Relaxed structures from a DFT study of the etch step CF4(g) → CF2 (on 1 N) + 2 F (each on 1 Al), with the surface's Al-N formed, and Al-N parted (CF4 breaking its C-F bond) on bare AlN(10-10)

They can include metastable forms, forms that only their symmetry keeps from distorting, and reference structures, such as a clean host or a free molecule. Many lattices were held, and may come from another functional. Learned potentials proposed many of the starting structures, and made any amorphous part.

A slab (48 Al, 1 C, 4 F and 48 N atoms), relaxed in r2SCAN+rVV10 with the first 48 atoms held:
101
Lattice="10.556 0 0 -4.6852 8.7729 0 0 0 25" pbc="T T F"
N 8.3 0.931 6.001
N 0.482 2.393 6
N 3.22 3.856 6
N 5.958 5.318 6
N -1.861 6.78 6
N 0.877 8.242 6
Al 1.306 0.851 6.201
Al 4.044 2.313 6.201
Al 6.782 3.775 6.202
Al -1.037 5.237 6.201
Al 1.701 6.699 6.201
Al 4.439 8.161 6.201
Al 6.656 0.716 6.763
N 3.024 0.928 6.84
Al -1.162 2.178 6.763
N 5.762 2.39 6.84
Al 1.576 3.64 6.763
N -2.057 3.853 6.84
Al 4.313 5.102 6.763
N 0.681 5.315 6.84
Al -3.505 6.564 6.763
N 3.419 6.777 6.84
Al -0.767 8.026 6.763
N -4.399 8.239 6.84
N 6.92 0.221 8.64
N -0.898 1.683 8.64
N 1.84 3.146 8.64
N 4.577 4.608 8.64
N -3.241 6.07 8.64
N -0.503 7.532 8.64
Al -0.009 0.019 8.68
Al 2.728 1.482 8.68
Al 5.466 2.944 8.681
Al -2.352 4.406 8.681
Al 0.386 5.868 8.68
Al 3.124 7.33 8.68
Al 5.277 0.003 9.512
N 1.644 0.218 9.535
Al 8.015 1.465 9.512
N 4.381 1.68 9.535
Al 0.197 2.927 9.512
N 7.119 3.143 9.536
Al 2.934 4.389 9.512
N -0.699 4.605 9.535
Al 5.673 5.851 9.512
N 2.039 6.067 9.535
Al -2.146 7.314 9.512
N 4.777 7.529 9.535
Al 1.368 0.734 11.345
N 8.29 0.948 11.32
Al 4.105 2.195 11.345
N 0.472 2.411 11.321
Al 6.843 3.66 11.345
N 3.21 3.873 11.32
Al -0.976 5.122 11.344
N 5.949 5.337 11.323
Al 1.762 6.584 11.345
N -1.87 6.797 11.32
Al 4.502 8.044 11.344
N 0.864 8.26 11.322
Al 6.636 0.75 12.17
N 3.011 0.953 12.215
Al -1.182 2.213 12.171
N 5.749 2.415 12.217
Al 1.556 3.676 12.171
N -2.07 3.877 12.216
Al 4.295 5.138 12.17
N 0.668 5.339 12.216
Al -3.519 6.601 12.18
N 3.406 6.801 12.217
Al -0.791 8.059 12.18
N -4.413 8.263 12.214
N 6.933 0.199 14.008
N 9.669 1.659 14.007
N 1.854 3.123 14.007
N 4.588 4.585 14.008
N -3.225 6.052 14.014
N -0.497 7.509 14.013
Al 2.741 1.444 14.089
Al 5.481 2.911 14.093
Al -2.335 4.376 14.09
Al 0.401 5.838 14.09
Al 3.141 7.3 14.093
Al -4.67 8.761 14.088
Al 5.211 0.122 14.634
Al 7.95 1.587 14.64
Al 0.134 3.045 14.639
Al 2.869 4.511 14.64
Al 5.609 5.973 14.634
Al -2.205 7.424 14.701
N 1.649 0.207 14.86
N 4.387 1.664 14.859
N 7.126 3.129 14.859
N -0.689 4.586 14.854
N 2.045 6.054 14.859
N 4.787 7.515 14.858
F -1.889 6.851 16.722
F -3.624 7.639 17.792
C -2.321 7.554 17.84
F -1.753 8.73 17.83
F -1.934 6.855 18.882

A slab (48 Al, 1 C, 4 F and 48 N atoms), relaxed in r2SCAN+rVV10 with the first 48 atoms held:
101
Lattice="10.556 0 0 -4.6852 8.7729 0 0 0 25" pbc="T T F"
N 8.3 0.931 6.001
N 0.482 2.393 6
N 3.22 3.856 6
N 5.958 5.318 6
N -1.861 6.78 6
N 0.877 8.242 6
Al 1.306 0.851 6.201
Al 4.044 2.313 6.201
Al 6.782 3.775 6.202
Al -1.037 5.237 6.201
Al 1.701 6.699 6.201
Al 4.439 8.161 6.201
Al 6.656 0.716 6.763
N 3.024 0.928 6.84
Al -1.162 2.178 6.763
N 5.762 2.39 6.84
Al 1.576 3.64 6.763
N -2.057 3.853 6.84
Al 4.313 5.102 6.763
N 0.681 5.315 6.84
Al -3.505 6.564 6.763
N 3.419 6.777 6.84
Al -0.767 8.026 6.763
N -4.399 8.239 6.84
N 6.92 0.221 8.64
N -0.898 1.683 8.64
N 1.84 3.146 8.64
N 4.577 4.608 8.64
N -3.241 6.07 8.64
N -0.503 7.532 8.64
Al -0.009 0.019 8.68
Al 2.728 1.482 8.68
Al 5.466 2.944 8.681
Al -2.352 4.406 8.681
Al 0.386 5.868 8.68
Al 3.124 7.33 8.68
Al 5.277 0.003 9.512
N 1.644 0.218 9.535
Al 8.015 1.465 9.512
N 4.381 1.68 9.535
Al 0.197 2.927 9.512
N 7.119 3.143 9.536
Al 2.934 4.389 9.512
N -0.699 4.605 9.535
Al 5.673 5.851 9.512
N 2.039 6.067 9.535
Al -2.146 7.314 9.512
N 4.777 7.529 9.535
Al 1.364 0.742 11.335
N 8.295 0.943 11.326
Al 4.103 2.189 11.348
N 0.474 2.408 11.309
Al 6.824 3.664 11.325
N 3.213 3.866 11.326
Al -0.979 5.13 11.326
N 5.953 5.356 11.332
Al 1.77 6.602 11.324
N -1.873 6.802 11.323
Al 4.509 8.043 11.348
N 0.847 8.267 11.332
Al 6.636 0.748 12.185
Al -1.168 2.212 12.182
N 5.745 2.415 12.212
Al 1.55 3.664 12.182
N 8.482 3.86 12.154
Al 4.297 5.136 12.185
N 0.685 5.333 12.154
Al -3.495 6.607 12.233
N 3.408 6.804 12.212
Al -0.808 8.042 12.233
N 2.983 0.949 12.251
N -4.394 8.285 12.251
N 6.922 0.19 14.027
Al 2.759 1.541 14.05
N -0.886 1.742 14.018
N 1.785 3.168 14.018
Al 8.15 4.285 13.958
N 4.602 4.589 14.027
Al 0.517 5.846 13.958
N 7.338 6.015 14.02
N -0.47 7.482 14.02
Al 10.481 0.028 14.05
Al 5.481 2.906 14.091
Al 3.147 7.297 14.091
Al 5.19 0.103 14.667
Al 7.962 1.562 14.666
Al 2.884 4.488 14.667
Al 5.638 5.981 14.667
N 4.374 1.664 14.839
N 7.123 3.095 14.845
N -0.795 4.786 14.75
N 2.076 6.038 14.846
N 4.795 7.527 14.84
Al 0.083 3.142 14.926
N 1.536 0.422 15.011
Al -1.696 6.472 15.022
C 1.543 0.409 16.269
F 0.345 2.651 16.509
F -1.971 6.985 16.584
F 2.481 0.904 17.021
F -4.076 8.682 17.022

A slab (48 Al, 1 C, 4 F and 48 N atoms), relaxed in r2SCAN+rVV10 with the first 48 atoms held:
101
Lattice="10.556 0 0 -4.6852 8.7729 0 0 0 25" pbc="T T F"
N 8.3 0.931 6.001
N 0.482 2.393 6
N 3.22 3.856 6
N 5.958 5.318 6
N -1.861 6.78 6
N 0.877 8.242 6
Al 1.306 0.851 6.201
Al 4.044 2.313 6.201
Al 6.782 3.775 6.202
Al -1.037 5.237 6.201
Al 1.701 6.699 6.201
Al 4.439 8.161 6.201
Al 6.656 0.716 6.763
N 3.024 0.928 6.84
Al -1.162 2.178 6.763
N 5.762 2.39 6.84
Al 1.576 3.64 6.763
N -2.057 3.853 6.84
Al 4.313 5.102 6.763
N 0.681 5.315 6.84
Al -3.505 6.564 6.763
N 3.419 6.777 6.84
Al -0.767 8.026 6.763
N -4.399 8.239 6.84
N 6.92 0.221 8.64
N -0.898 1.683 8.64
N 1.84 3.146 8.64
N 4.577 4.608 8.64
N -3.241 6.07 8.64
N -0.503 7.532 8.64
Al -0.009 0.019 8.68
Al 2.728 1.482 8.68
Al 5.466 2.944 8.681
Al -2.352 4.406 8.681
Al 0.386 5.868 8.68
Al 3.124 7.33 8.68
Al 5.277 0.003 9.512
N 1.644 0.218 9.535
Al 8.015 1.465 9.512
N 4.381 1.68 9.535
Al 0.197 2.927 9.512
N 7.119 3.143 9.536
Al 2.934 4.389 9.512
N -0.699 4.605 9.535
Al 5.673 5.851 9.512
N 2.039 6.067 9.535
Al -2.146 7.314 9.512
N 4.777 7.529 9.535
Al 1.368 0.734 11.345
N 8.29 0.948 11.322
Al 4.106 2.195 11.345
N 0.472 2.411 11.322
Al 6.843 3.66 11.345
N 3.21 3.872 11.321
Al -0.976 5.122 11.343
N 5.948 5.337 11.323
Al 1.762 6.586 11.344
N -1.87 6.797 11.32
Al 4.502 8.044 11.344
N 0.864 8.26 11.325
Al 6.636 0.75 12.174
N 3.011 0.952 12.214
Al -1.183 2.213 12.172
N 5.749 2.415 12.218
Al 1.556 3.676 12.172
N -2.07 3.877 12.216
Al 4.295 5.138 12.171
N 0.668 5.34 12.214
Al -3.52 6.601 12.182
N 3.406 6.802 12.217
Al -0.792 8.058 12.184
N -4.413 8.263 12.214
N 6.931 0.199 14.013
N 9.666 1.659 14.008
N 1.853 3.123 14.005
N 4.59 4.585 14.009
N -3.226 6.052 14.013
N -0.5 7.507 14.023
Al 2.742 1.445 14.088
Al 5.483 2.913 14.093
Al -2.333 4.377 14.09
Al 0.403 5.836 14.085
Al 3.142 7.299 14.093
Al -4.672 8.761 14.089
Al 5.209 0.123 14.642
Al 7.949 1.587 14.645
Al 0.136 3.04 14.641
Al 2.87 4.508 14.639
Al 5.61 5.971 14.64
Al -2.212 7.428 14.707
N 1.649 0.211 14.855
N 4.388 1.667 14.858
N 7.127 3.132 14.86
N -0.685 4.585 14.858
N 2.047 6.051 14.854
N 4.786 7.514 14.86
F -2.089 6.671 16.767
F 0.034 6.842 17.245
C -1.122 6.444 17.724
F -1.111 5.171 18.007
F -1.455 7.154 18.78

A slab (48 Al, 1 C, 4 F and 48 N atoms), relaxed in r2SCAN+rVV10 with the first 48 atoms held:
101
Lattice="10.556 0 0 -4.6852 8.7729 0 0 0 25" pbc="T T F"
N 8.3 0.931 6.001
N 0.482 2.393 6
N 3.22 3.856 6
N 5.958 5.318 6
N -1.861 6.78 6
N 0.877 8.242 6
Al 1.306 0.851 6.201
Al 4.044 2.313 6.201
Al 6.782 3.775 6.202
Al -1.037 5.237 6.201
Al 1.701 6.699 6.201
Al 4.439 8.161 6.201
Al 6.656 0.716 6.763
N 3.024 0.928 6.84
Al -1.162 2.178 6.763
N 5.762 2.39 6.84
Al 1.576 3.64 6.763
N -2.057 3.853 6.84
Al 4.313 5.102 6.763
N 0.681 5.315 6.84
Al -3.505 6.564 6.763
N 3.419 6.777 6.84
Al -0.767 8.026 6.763
N -4.399 8.239 6.84
N 6.92 0.221 8.64
N -0.898 1.683 8.64
N 1.84 3.146 8.64
N 4.577 4.608 8.64
N -3.241 6.07 8.64
N -0.503 7.532 8.64
Al -0.009 0.019 8.68
Al 2.728 1.482 8.68
Al 5.466 2.944 8.681
Al -2.352 4.406 8.681
Al 0.386 5.868 8.68
Al 3.124 7.33 8.68
Al 5.277 0.003 9.512
N 1.644 0.218 9.535
Al 8.015 1.465 9.512
N 4.381 1.68 9.535
Al 0.197 2.927 9.512
N 7.119 3.143 9.536
Al 2.934 4.389 9.512
N -0.699 4.605 9.535
Al 5.673 5.851 9.512
N 2.039 6.067 9.535
Al -2.146 7.314 9.512
N 4.777 7.529 9.535
Al 1.368 0.734 11.345
N 8.29 0.948 11.32
Al 4.105 2.196 11.345
N 0.472 2.412 11.321
Al 6.843 3.66 11.345
N 3.211 3.874 11.321
Al -0.975 5.123 11.344
N 5.95 5.338 11.324
Al 1.761 6.584 11.345
N -1.87 6.797 11.32
Al 4.501 8.044 11.344
N 0.864 8.259 11.323
Al 6.636 0.75 12.17
N 3.011 0.953 12.215
Al -1.182 2.213 12.17
N 5.749 2.415 12.217
Al 1.556 3.676 12.171
N -2.07 3.877 12.215
Al 4.295 5.138 12.171
N 0.667 5.339 12.218
Al -3.518 6.602 12.181
N 3.405 6.8 12.217
Al -0.791 8.059 12.18
N -4.413 8.263 12.214
N 6.931 0.198 14.008
N 9.668 1.659 14.005
N 1.853 3.125 14.007
N 4.59 4.586 14.011
N -3.222 6.053 14.017
N -0.498 7.508 14.015
Al 2.741 1.446 14.09
Al 5.483 2.912 14.093
Al -2.334 4.374 14.086
Al 0.399 5.836 14.094
Al 3.14 7.298 14.093
Al -4.673 8.761 14.087
Al 5.21 0.122 14.637
Al 7.95 1.584 14.638
Al 0.134 3.042 14.639
Al 2.87 4.511 14.641
Al 5.611 5.975 14.637
Al -2.207 7.431 14.7
N 1.646 0.21 14.855
N 4.387 1.666 14.857
N 7.128 3.128 14.858
N -0.692 4.583 14.863
N 2.044 6.053 14.861
N 4.785 7.516 14.857
F -1.679 6.889 16.767
F 7.266 5.497 17.251
C -2.223 6.091 17.745
F -1.325 5.219 18.111
F -2.556 6.872 18.747

A slab (48 Al, 1 C, 4 F and 48 N atoms), relaxed in r2SCAN+rVV10 with the first 48 atoms held:
101
Lattice="10.556 0 0 -4.6852 8.7729 0 0 0 25" pbc="T T F"
N 8.3 0.931 6.001
N 0.482 2.393 6
N 3.22 3.856 6
N 5.958 5.318 6
N -1.861 6.78 6
N 0.877 8.242 6
Al 1.306 0.851 6.201
Al 4.044 2.313 6.201
Al 6.782 3.775 6.202
Al -1.037 5.237 6.201
Al 1.701 6.699 6.201
Al 4.439 8.161 6.201
Al 6.656 0.716 6.763
N 3.024 0.928 6.84
Al -1.162 2.178 6.763
N 5.762 2.39 6.84
Al 1.576 3.64 6.763
N -2.057 3.853 6.84
Al 4.313 5.102 6.763
N 0.681 5.315 6.84
Al -3.505 6.564 6.763
N 3.419 6.777 6.84
Al -0.767 8.026 6.763
N -4.399 8.239 6.84
N 6.92 0.221 8.64
N -0.898 1.683 8.64
N 1.84 3.146 8.64
N 4.577 4.608 8.64
N -3.241 6.07 8.64
N -0.503 7.532 8.64
Al -0.009 0.019 8.68
Al 2.728 1.482 8.68
Al 5.466 2.944 8.681
Al -2.352 4.406 8.681
Al 0.386 5.868 8.68
Al 3.124 7.33 8.68
Al 5.277 0.003 9.512
N 1.644 0.218 9.535
Al 8.015 1.465 9.512
N 4.381 1.68 9.535
Al 0.197 2.927 9.512
N 7.119 3.143 9.536
Al 2.934 4.389 9.512
N -0.699 4.605 9.535
Al 5.673 5.851 9.512
N 2.039 6.067 9.535
Al -2.146 7.314 9.512
N 4.777 7.529 9.535
Al 1.368 0.734 11.345
N 8.289 0.948 11.32
Al 4.106 2.195 11.345
N 0.472 2.411 11.32
Al 6.843 3.66 11.345
N 3.211 3.873 11.32
Al -0.976 5.122 11.344
N 5.949 5.337 11.322
Al 1.761 6.584 11.345
N -1.87 6.797 11.32
Al 4.501 8.044 11.344
N 0.863 8.259 11.325
Al 6.635 0.75 12.171
N 3.011 0.953 12.214
Al -1.182 2.212 12.171
N 5.749 2.415 12.217
Al 1.556 3.676 12.17
N -2.069 3.877 12.217
Al 4.295 5.138 12.17
N 0.667 5.339 12.216
Al -3.52 6.602 12.18
N 3.405 6.801 12.216
Al -0.793 8.058 12.184
N -4.414 8.263 12.213
N 6.93 0.198 14.01
N 9.667 1.66 14.006
N 1.853 3.124 14.005
N 4.59 4.585 14.008
N -3.226 6.052 14.011
N -0.501 7.506 14.024
Al 2.741 1.446 14.088
Al 5.483 2.912 14.093
Al -2.334 4.377 14.09
Al 0.401 5.835 14.088
Al 3.14 7.299 14.092
Al -4.673 8.761 14.087
Al 5.209 0.123 14.639
Al 7.95 1.586 14.641
Al 0.135 3.042 14.639
Al 2.871 4.51 14.638
Al 5.61 5.973 14.635
Al -2.213 7.427 14.706
N 1.647 0.211 14.853
N 4.387 1.666 14.857
N 7.128 3.13 14.861
N -0.688 4.586 14.863
N 2.046 6.051 14.857
N 4.785 7.515 14.855
F -2.134 6.702 16.761
F -0.013 6.68 17.282
C -1.206 6.37 17.728
F -1.314 5.095 17.979
F -1.499 7.082 18.795
